Simulation summary

the gas-phase reaction P(NEt2)3 → P(NEt2)2 + NEt2 / ωB97M-V//PBE0-D3(BJ) (remark: not checked against measurements) / enthalpy of bond dissociation at 298 K: 281.4 kJ/mol / Gibbs free energy of reaction at 298 K and 1 bar: 214 kJ/mol / Gibbs free energy of reaction at 500 K and 1 bar: 168 kJ/mol / Gibbs free energy of reaction at 700 K and 1 bar: 123 kJ/mol
gas-phase reaction La(SH)3 → La(SH)2 + SH / PBE0-D3(BJ) (remark: not checked against measurements) / enthalpy of bond dissociation at 298 K: 388.1 kJ/mol / ΔS_rxn at 298 K and 1 bar: 159 J/(mol K)
gas-phase reaction ZnMe(Me-amd) → ZnMe + Me-amd, Me-amd: N,N'-dimethylacetamidinato / ωB97M(2)//PBE0-D3(BJ) (remark: not checked against measurements) / enthalpy of bond dissociation at 298 K: 367.0 kJ/mol
the gas-phase reaction ZnMe2(NH3) → ZnMe2 + NH3 / r²SCAN-D4//PBE0-D3(BJ) (remark: not checked against measurements) / enthalpy of bond dissociation at 298 K: 28.1 kJ/mol
gas-phase reaction MgCp(SiMe3) → MgCp + SiMe3 / CCSD(T)//PBE0-D3(BJ) (remark: not checked against measurements) / enthalpy of bond dissociation at 298 K: 243.5 kJ/mol
gas-phase reaction BMe2(NEtMe) → BMe2 + NEtMe / r²SCAN-D4//PBE0-D3(BJ) (remark: not checked against measurements) / enthalpy of bond dissociation at 298 K: 473.8 kJ/mol
gas-phase reaction AsH2(SiMe3) → AsH2 + SiMe3 / PBE0-D3(BJ) / enthalpy of bond dissociation at 298 K: 282.6 kJ/mol / ΔS_rxn at 298 K and 1 bar: 158 J/(mol K)
the gas-phase reaction Ta(OH) → Ta + OH / ωB97M(2)//PBE0-D3(BJ) (remark: not checked against measurements; spin-orbit coupling is treated only roughly) / enthalpy of bond dissociation at 298 K: 459.0 kJ/mol
gas-phase reaction In(NEtMe) → In + NEtMe / ωB97M-V//PBE0-D3(BJ) (remark: not checked against measurements; spin-orbit coupling is treated only roughly) / enthalpy of bond dissociation at 298 K: 237.9 kJ/mol / Gibbs free energy of reaction at 298 K and 1 bar: 199 kJ/mol / Gibbs free energy of reaction at 500 K and 1 bar: 173 kJ/mol / Gibbs free energy of reaction at 700 K and 1 bar: 147 kJ/mol
gas-phase reaction Bi(SiMe3)Cl2 → BiCl2 + SiMe3 / CCSD(T)//PBE0-D3(BJ) (remark: not checked against measurements) / enthalpy of bond dissociation at 298 K: 228.4 kJ/mol
gas-phase reaction SnHBr3 → SnBr3 + H / ωB97M-V//PBE0-D3(BJ) / enthalpy of bond dissociation at 298 K: 280.8 kJ/mol / Gibbs free energy of reaction at 298 K and 1 bar: 245 kJ/mol / Gibbs free energy of reaction at 500 K and 1 bar: 221 kJ/mol / Gibbs free energy of reaction at 700 K and 1 bar: 197 kJ/mol
the gas-phase reaction Rh(MeCp)(C2H4)2 → Rh(C2H4)2 + MeCp / ωB97M-V//PBE0-D3(BJ) (remark: not checked against measurements; unsure, as CCSD(T) disagrees) / enthalpy of bond dissociation at 298 K: 322.9 kJ/mol / Gibbs free energy of reaction at 298 K and 1 bar: 261 kJ/mol / Gibbs free energy of reaction at 500 K and 1 bar: 218 kJ/mol / Gibbs free energy of reaction at 700 K and 1 bar: 176 kJ/mol
gas-phase reaction ReCl5 → ReCl4 + Cl / ωB97M(2)//PBE0-D3(BJ) (remark: a ground state's spin is unsure) / enthalpy of bond dissociation at 298 K: 264.6 kJ/mol
the gas-phase reaction WOF4(thf) → WOF4 + THF, thf: tetrahydrofuran / CCSD(T)//PBE0-D3(BJ) / enthalpy of bond dissociation at 298 K: 106.4 kJ/mol
gas-phase reaction Zr(NMe2)3(OEt) → Zr(NMe2)3 + OEt / PBE0-D3(BJ) (remark: not checked against measurements) / enthalpy of bond dissociation at 298 K: 458.8 kJ/mol / ΔS_rxn at 298 K and 1 bar: 167 J/(mol K)
gas-phase reaction PMe2(SiH3) → PMe2 + SiH3 / PBE0-D3(BJ) / enthalpy of bond dissociation at 298 K: 277.7 kJ/mol / ΔS_rxn at 298 K and 1 bar: 161 J/(mol K)